According to mBJ, MgPb4Se3Te2 (space group Cm) has a hole mass (harmonic mean over directions) of 0.244 m_e.

At the DFT (r2SCAN) level, YScAl₂O₆ (space group Imm2) shows a hole mass (harmonic mean over directions) of 1.170 m_e.

According to DFT (LDA), an isolated sheet of BiInSe₃ (space group R3m) (3L) has a hole mass (harmonic mean over directions) of 0.507 m_e.

According to vdW-DF, an isolated sheet of monoclinic chromic chloride (2L) (remark: doubtful) has a hole mass (harmonic mean over directions) of 2.525 m_e.

According to rSCAN, epsilon-indium(II) selenide has a hole mass (harmonic mean over directions) of 0.185 m_e. In experiments on InSe (hexagonal), the hole mass is 0.5 m_e (in the basal plane).

According to r²SCAN+D3(BJ), BiSbI6 (space group P312) has a hole mass (harmonic mean over directions) of 1.128 m_e.

At the DFT (r2SCAN) level, Ga₂BAl₃N₆ (space group P31m) shows a hole mass (harmonic mean over directions) of 0.592 m_e and an energy of mixing from GaAlN2 and BAlN2 in the P3m1 structure of -38.73 meV/atom.

According to r²SCAN+D3(BJ), W₄Se₇S (space group R3m) has a hole mass (harmonic mean over directions) of 0.800 m_e.

At the DFT (r2SCAN) level, a sheet of Sn2GeSe6 (space group P-31m) (2 layers) shows a hole mass (harmonic mean over directions) of 0.322 m_e.

According to DFT (PBE), Ba₃SrF₄Cl₄ (space group I4mm) has a hole mass (harmonic mean over directions) of 1.850 m_e, a shear modulus (Hill average) of 17.67 GPa, a Young's modulus (Hill average) of 46.37 GPa, a highest zone-centre vibration of the computed cell of 287.0 cm⁻¹, an energy of mixing from BaFCl and SrFCl in the P4/nmm structure of 8.018 meV/atom and a Poisson's ratio (Hill average) of 0.312.

At the SCAN level, Cs₂Pb₂Cl₃Br₃ (space group Amm2) shows a hole mass (harmonic mean over directions) of 0.284 m_e.

According to optB88-vdW, Cd₃F₂Br₃Cl (space group Fmm2) (remark: doubtful) has a hole mass (harmonic mean over directions) of 2.259 m_e.

According to PBE+D3(BJ), an isolated sheet of cadmium dichloride (space group P-4m2) (2L) (remark: doubtful) has a hole mass (harmonic mean over directions) of 1.423 m_e.

At the DFT (PBEsol) level, Ba₃SrZr₂O₈ (space group Amm2) (remark: doubtful) shows a hole mass (harmonic mean over directions) of 1.775 m_e.

According to DFT (LDA), an isolated sheet of BiSbSe₂Te (space group P2/m) (number of layers: 1) (remark: doubtful) has a hole mass (harmonic mean over directions) of 0.428 m_e.

At the DFT (r2SCAN) level, Cd₄SeS₃ (space group P-43m) shows a hole mass (harmonic mean over directions) of 0.316 m_e, a shear modulus (Hill average) of 16.57 GPa, a Young's modulus (Hill average) of 45.42 GPa, an energy of mixing from CdSe and CdS in the F-43m structure of 4.424 meV/atom, a Poisson's ratio (Hill average) of 0.371 and a longitudinal speed of sound in a polycrystal of 4.044 km/s.

At the DFT (PBE) level, Sb₄SeSTe₄ (space group Pm) shows a hole mass (harmonic mean over directions) of 0.184 m_e, a shear modulus (Hill average) of 8.76 GPa, a Young's modulus (Hill average) of 21.54 GPa, a highest zone-centre vibration of the computed cell of 241.9 cm⁻¹, an energy of mixing from Sb2SeTe2 and Sb2STe2 in the P21/m structure of 0.509 meV/atom and a Poisson's ratio (Hill average) of 0.230.

At the DFT (PBEsol) level, Cd₈TeS₃Se₄ (space group R3m) shows a hole mass (harmonic mean over directions) of 0.170 m_e and an energy of mixing from Cd2SSe and Cd2TeSe in the R3m structure of 7.575 meV/atom.

According to DFT (PBEsol), InZnSiN₃ (space group Cc) has a hole mass (harmonic mean over directions) of 0.803 m_e.

At the DFT (PBEsol) level, BaSrPb2O6 (space group Imm2) (remark: doubtful) shows a hole mass (harmonic mean over directions) of 0.877 m_e.

According to DFT (PBE), WMoO₆ (space group Pm) (remark: doubtful) has a hole mass (harmonic mean over directions) of 1.764 m_e.

According to SCAN, Ge₃SSeTe (space group Cm) (remark: doubtful) has a hole mass (harmonic mean over directions) of 0.068 m_e.

At the DFT (PBEsol) level, zircon-type lutetium orthoarsenate (remark: doubtful) shows a hole mass (harmonic mean over directions) of 3.317 m_e.

According to DFT (PBE), Y₂ScAl₂In₃N₈ (space group Cmm2) (remark: doubtful: the gap is so narrow that the bands may be inverted) has a hole mass (harmonic mean over directions) of 0.227 m_e.

According to r²SCAN+D4, K₄BrCl₃ (space group Im-3m) has a hole mass (harmonic mean over directions) of 1.199 m_e and an energy of mixing from KCl and KBr in the Pm-3m structure of 8.272 meV/atom.

At the DFT (r2SCAN) level, Li6CdCl8 (space group Fm-3m) (remark: doubtful) shows a hole mass (harmonic mean over directions) of 1.512 m_e.

According to WC, LaYH₆O₆ (space group P-6) has a hole mass (harmonic mean over directions) of 0.965 m_e.

At the LDA (VWN) level, an isolated sheet of tungsten(IV) sulfide (space group P6₃/mmc) (number of layers: 1) shows a hole mass (harmonic mean over directions) of 0.418 m_e.

At the DFT (r2SCAN) level, α-PbO2-type germanium(IV) oxide (remark: doubtful) shows a hole mass (harmonic mean over directions) of 0.958 m_e.

According to r²SCAN+rVV10, Sb₄SeS₃I₄ (space group Pm) (remark: doubtful) has a hole mass (harmonic mean over directions) of 1.170 m_e.

At the r²SCAN+rVV10 level, BiSbSTe₂ (space group R3m) shows a hole mass (harmonic mean over directions) of 0.107 m_e.

According to DFT (PBE), Ba₃SrTaNbO₉ (space group P3m1) (remark: doubtful) has a hole mass (harmonic mean over directions) of 1.809 m_e.